When MnHfGe (No. 189) (double counting: fixed, kelvin: 600) is calculated with r2SCAN+DMFT at 600 K with a fixed double counting, paramagnetic, the DMFT spectral gap in the paramagnetic state is 0.0 eV and the maximum instantaneous local moment along a single axis (DMFT) is 2.46 Bohr magnetons.

When Mo2MgO4 (No. 227) (double counting: following, kelvin: 600) is calculated with r2SCAN+DMFT at 600 K, paramagnetic, the DMFT spectral gap in the paramagnetic state is 0.0 eV.

We ran PBEsol+DMFT at 600 K, paramagnetic on Al2VO5 (Cmcm) (double counting: following, bands: pbesol, kelvin: 600) and found that its DMFT spectral gap in the paramagnetic state is 0.4 eV, its largest PM-state long-lived site magnetic moment along one axis calculated with DMFT is 0.99 Bohr magnetons and its maximum instantaneous local moment along a single axis (DMFT) is 1.54 Bohr magnetons.

We ran r2SCAN+DMFT at 300 K with a fixed double counting, paramagnetic on Co3MnB4 (No. 6) (double counting: fixed, kelvin: 300) and found that its DMFT spectral gap in the paramagnetic state is 0.0 eV, its largest PM-state long-lived site magnetic moment along one axis calculated with DMFT is 0.48 Bohr magnetons and its maximum instantaneous local moment along a single axis (DMFT) is 2.01 Bohr magnetons.